First-principles data

* K6(XeO6)(O2) in P-1: r²SCAN with independent particles and G0W0's gap, at 589 nm birefringence at 589 nm, if that lies below the direct gap 0.049, refractive index at 589 nm, if that lies below the direct gap 1.60
* Ba16GeO17 in P1: r²SCAN+rVV10 with independent particles and HSE06's gap, at 589 nm birefringence at 589 nm, if that lies below the direct gap 0.006, refractive index at 589 nm, if that lies below the direct gap 2.04
* Hg2TaNbO6 in P3, No. 143: r²SCAN with independent particles and HSE06's gap, at 589 nm birefringence at 589 nm, if that lies below the direct gap 0.292, refractive index at 589 nm, if that lies below the direct gap 2.23
* Cu12Ti5O16 in I23: r²SCAN with independent particles and HSE06's gap, at 589 nm birefringence at 589 nm, if that lies below the direct gap 0.000, refractive index at 589 nm, if that lies below the direct gap 1.95
* Cu4Mg2HfTiO8 in C2, No. 5: r²SCAN with independent particles and HSE06's gap, at 589 nm birefringence at 589 nm, if that lies below the direct gap 0.159, refractive index at 589 nm, if that lies below the direct gap 2.38
* LiNbO2 in P63/mmc: r²SCAN with independent particles and HSE06's gap, at 589 nm birefringence at 589 nm, if that lies below the direct gap 1.356, refractive index at 589 nm, if that lies below the direct gap 3.13
* DyTaN2S in P3m1, No. 156: r²SCAN with independent particles and G0W0's gap, at 589 nm (remark: 4f levels left out) birefringence at 589 nm, if that lies below the direct gap 0.037, refractive index at 589 nm, if that lies below the direct gap 3.06
* Hg2MoO4 in P2/c: r²SCAN with independent particles and HSE06's gap, at 589 nm birefringence at 589 nm, if that lies below the direct gap 0.334, refractive index at 589 nm, if that lies below the direct gap 2.10
* KBeInSiS4 in C2, No. 5: r²SCAN with independent particles and HSE06's gap, at 589 nm birefringence at 589 nm, if that lies below the direct gap 0.132, refractive index at 589 nm, if that lies below the direct gap 2.35
* rutile titania in P42/mnm, No. 136: r²SCAN with independent particles and HSE06's gap, at 589 nm birefringence at 589 nm, if that lies below the direct gap 0.211, refractive index at 589 nm, if that lies below the direct gap 2.56
* CaMnO3 in R-3: r²SCAN+U with independent particles and r²SCAN+U's gap, at 589 nm birefringence at 589 nm, if that lies below the direct gap 0.257, refractive index at 589 nm, if that lies below the direct gap 2.61
* ZnSnO2 in P21/c: r²SCAN with independent particles and HSE06's gap, at 589 nm birefringence at 589 nm, if that lies below the direct gap 0.049, refractive index at 589 nm, if that lies below the direct gap 2.23
* Mg2SnS2Cl4 in P-3m1, No. 164: r²SCAN+rVV10 with independent particles and HSE06's gap, at 589 nm birefringence at 589 nm, if that lies below the direct gap 0.132, refractive index at 589 nm, if that lies below the direct gap 2.12
* GaSe in Pnnm: r²SCAN with independent particles and HSE06's gap, at 589 nm birefringence at 589 nm, if that lies below the direct gap 1.272, refractive index at 589 nm, if that lies below the direct gap 3.88
* AIS in R-3m, No. 166: r²SCAN+rVV10 with independent particles and HSE06's gap, at 589 nm birefringence at 589 nm, if that lies below the direct gap 0.178, refractive index at 589 nm, if that lies below the direct gap 2.67
* Pb3ZnO4 in P213, No. 198: r²SCAN with independent particles and HSE06's gap, at 589 nm birefringence at 589 nm, if that lies below the direct gap 0.000, refractive index at 589 nm, if that lies below the direct gap 2.27